First-principles data

Calculations on the reaction O-H* + Ru(cymene)(chd) → O-Ru(chd)(cymene·H)* (Ru(cymene)(chd) = (1,3-cyclohexadiene)(p-cymene)ruthenium) on model native oxide of W: a-WO3, 4.1 OH nm⁻² (1.46 nm² supercell, gas pressure 10 Pa) with transition-state theory on optB88-vdW//r2SCAN+rVV10 (remark: r2SCAN+rVV10 missed its lab check on sticking probabilities; a lower path may exist; one patch of a glass that a learned potential made) yield a log10 of the reverse rate constant in s⁻¹ (250 °C) of -2.1.
Calculations on the complexation equilibrium [Sr(H2O)9]²⁺(aq) + C6H5O7³⁻(aq) ⇌ [Sr(C6H5O7)(H2O)5]⁻(aq) + 4 H2O (ligand, in any protonation state: citrate) with r2SCAN-D4/SMD//B3LYP-D4 with 12 explicit outer waters (remark: the same calculation in ωB97M-V/SMD missed its lab check; the method's mean absolute error on like measurements is 1.9 log units) yield a log10 of the binding constant at 25 °C of 8.9.